Computed values

* 2H-SiC (P63mc), started as wurtzite: non-SCC DFTB (tight binding) energy relative to the R3m structure 11.54 meV/atom